Calculated properties

At the PBE0-D3(BJ) level, the gas-phase reaction Hf(NMe2)2 → Hf(NMe2) + NMe2 shows an initial-state Hf-N bond length for the ligand that is lost of 1.986 angstrom, a total Mayer-Wiberg bond order to the leaving ligand of 1.12, a compliance-based force constant of the bond that breaks of 344 N/m, a QTAIM charge of the leaving ligand in the reactant of -0.61 e and a vertical electronic dissociation energy (unrelaxed fragments) of 397 kJ/mol.